Calculated properties

## a-InGaZnO4 at a low density of 4.75 g/cm³, O atom (bonded to 1 In and 2 Ga at 1.86 to 2.14 Å), defect-free, quenched sample 4
LAK on r2SCAN geometries results
remark: such values missed their lab check; a learned potential made the glass
¹⁷O quadrupole coupling constant (C_Q): 5.33 MHz